Calculated properties

[ωB97M-V/SMD//B3LYP-D4] Si–Ge bond oxidation in SiH2F-GeH3 (SiGe model cluster) by aqueous HO2⁻, 3 additional explicit water molecules, 1 M etchant, stepwise oxidation (remark: this method missed its lab check; the change with temperature is unreliable; another path, with a much lower barrier, may be taken instead; ωB97M-V's barriers for Ge and SiGe are far above those from measured etch rates): Gibbs energy barrier at 80 °C (largest rise from the reactants or any minimum reached first) = 36.6 kJ/mol, log10 of the Eyring rate per bond in s⁻¹ (80 °C, 1 mol/L of etchant) = 7.4
[ωB97M-V/SMD//B3LYP-D4] aqueous Si(GeH3)3-GeH3 + HF reaction (Si–Ge cleavage, SiGe cluster model), extra explicit waters: 3, etchant: 1 M, mechanism: associative (remark: this method missed its lab check; the change with temperature is unreliable; rough, as its top isn't a saddle; ωB97M-V's barriers for Ge and SiGe are far above those from measured etch rates): Gibbs energy barrier at 80 °C (largest rise from the reactants or any minimum reached first) = 132.9 kJ/mol, log10 of the Eyring rate per bond in s⁻¹ (80 °C, 1 mol/L of etchant) = -6.8
[ωB97M-V/SMD//B3LYP-D4] Sn-O bond breaking by OH⁻(aq) in SnO2 modeled as a Sn(OH)3-OSn(OH)3 cluster, 1 further explicit water, etchant at 1 mol/L, hydrolysis (remark: this method missed its lab check; the change with temperature is unreliable; the metal has fewer neighbors than in many solids, so may react far more easily than its film; the metal may hold too few waters; with so few waters the separated reactants lie too high, so the etchant seems too reactive; ωB97M-V's barriers on metals are below measured ones; forms with a further bridge, which can be much lower, were left out): Gibbs energy barrier at 80 °C (largest rise from the reactants or any minimum reached first) = 47.9 kJ/mol, log10 of the Eyring rate per bond in s⁻¹ (80 °C, 1 mol/L of etchant) = 5.8
[ωB97M-V/SMD//B3LYP-D4] aqueous cleavage of the Si-N bond of Si(SiH3)(NH2)2-NHSiH3 (a cluster model of silicon-rich nitride) by HF2⁻, extra explicit waters: 3, etchant: 1 M, mechanism: associative (remark: this method missed its lab check; the change with temperature is unreliable; probably overstates the barrier, as another protonated group would leave first; ωB97M-V's Si-N barriers are far below those from measured etch rates): Gibbs energy barrier at 80 °C (largest rise from the reactants or any minimum reached first) = 69.2 kJ/mol, log10 of the Eyring rate per bond in s⁻¹ (80 °C, 1 mol/L of etchant) = 2.6
[ωB97M-V/SMD//B3LYP-D4] aqueous etch step in which HF breaks the Si-N bond of Si(OH)2-NH in silicon nitride modeled as the ring cluster Si(OH)2NH(SiH2NH)3, extra explicit waters: 3, etchant: 1 M, mechanism: associative (remark: this method missed its lab check; the change with temperature is unreliable; ωB97M-V's Si-N barriers are far below those from measured etch rates): Gibbs energy barrier at 80 °C (largest rise from the reactants or any minimum reached first) = 54.7 kJ/mol, log10 of the Eyring rate per bond in s⁻¹ (80 °C, 1 mol/L of etchant) = 4.8
[ωB97M-V/SMD//B3LYP-D4] aqueous-phase reaction of F⁻ with SiH(OH)2–OSiH3 (HSQ cluster model) that breaks the Si–O bond, extra explicit waters: 3, etchant: 1 M, mechanism: associative (remark: this method missed its lab check; the change with temperature is unreliable): Gibbs energy barrier at 80 °C (largest rise from the reactants or any minimum reached first) = 65.3 kJ/mol, log10 of the Eyring rate per bond in s⁻¹ (80 °C, 1 mol/L of etchant) = 3.2
[ωB97M-V/SMD//B3LYP-D4] HF2⁻-induced splitting of the Si–Si linkage in Si(SiH3)(OH)2-SiH3 (a molecular model of silicon) in water with NH4⁺ present, explicit solvation by 3 extra waters, 1 molar etchant in preassociated form, associative channel (remark: this method missed its lab check; the change with temperature is unreliable): Gibbs energy barrier at 80 °C (largest rise from the reactants or any minimum reached first) = 63.9 kJ/mol, log10 of the Eyring rate per bond in s⁻¹ (80 °C, 1 mol/L of preassociated etchant) = 3.4
[ωB97M-V/SMD//B3LYP-D4] Si–N bond cleavage by aqueous OH⁻ in the silicon nitride cluster model Si(OH)3-NHSiF3, extra explicit waters: 3, etchant: 1 M, mechanism: associative (remark: this method missed its lab check; the change with temperature is unreliable; a lower path may exist; ωB97M-V's Si-N barriers are far below those from measured etch rates): Gibbs energy barrier at 80 °C (largest rise from the reactants or any minimum reached first) = 79.6 kJ/mol, log10 of the Eyring rate per bond in s⁻¹ (80 °C, 1 mol/L of etchant) = 1.1
[ωB97M-V/SMD//B3LYP-D4] the aqueous cleavage of the Ge-H bond of GeH(SiH3)2-H (a cluster model of SiGe) by HF2⁻, 3 further explicit waters, etchant at 1 mol/L, direct path with no adduct (remark: this method missed its lab check; the change with temperature is unreliable; ωB97M-V's barriers for Ge and SiGe are far above those from measured etch rates): Gibbs energy barrier at 80 °C (largest rise from the reactants or any minimum reached first) = 143.7 kJ/mol, log10 of the Eyring rate per bond in s⁻¹ (80 °C, 1 mol/L of etchant) = -8.4
[ωB97M-V/SMD//B3LYP-D4] Ge–Ge bond cleavage in the SiGe cluster model GeH(GeH3)(SiH3)-GeH3 by F⁻ in aqueous solution, 3 more waters included explicitly, 1 mol dm⁻³ etchant, proceeds directly with no adduct (remark: this method missed its lab check; the change with temperature is unreliable; ωB97M-V's barriers for Ge and SiGe are far above those from measured etch rates): Gibbs energy barrier at 80 °C (largest rise from the reactants or any minimum reached first) = 173.4 kJ/mol, log10 of the Eyring rate per bond in s⁻¹ (80 °C, 1 mol/L of etchant) = -12.8
[ωB97M-V/SMD//B3LYP-D4] reaction of the WO3 model cluster WO2(OH)-OWO2OH with HF2⁻ and NH4⁺ in water that breaks the W–O bond, extra explicit H2O: 3, etchant: 1 mol/L, preassociated, pathway: metal binds incoming ligand first (remark: this method missed its lab check; the change with temperature is unreliable; the metal has fewer neighbors than in many solids, so may react far more easily than its film; the metal may hold too few waters; ωB97M-V's barriers on metals are below measured ones; forms with a further bridge, which can be much lower, were left out): Gibbs energy barrier at 80 °C (largest rise from the reactants or any minimum reached first) = 49.5 kJ/mol, log10 of the Eyring rate per bond in s⁻¹ (80 °C, 1 mol/L of preassociated etchant) = 5.5
[ωB97M-V/SMD//B3LYP-D4] HCl-mediated Ge–O cleavage of GeF3-OSiH3 in water (cluster model for the oxide of SiGe), explicit solvation by 3 extra waters, 1 molar etchant in preassociated form, associative channel (remark: this method missed its lab check; the change with temperature is unreliable): Gibbs energy barrier at 80 °C (largest rise from the reactants or any minimum reached first) = 44.0 kJ/mol, log10 of the Eyring rate per bond in s⁻¹ (80 °C, 1 mol/L of preassociated etchant) = 6.4